a Si dangling bond (backed by three C) with added SH near the interface of SiO2 on the polar faces of 4H-SiC (model 3) (d = 0.7 Å into 4H-SiC, interface 1: SiO₂/Si-face 4H-SiC(0001)) was studied in r2SCAN (remark: one site in one model; one charge is only metastable; a lower structure may be missing; the carrier is trapped on other atoms nearby; its depth differs with its charge; the same calculation in HSE06 missed its lab check), where its 0/-1 CTL referenced to the 4H-SiC VBM equals 2.95 eV.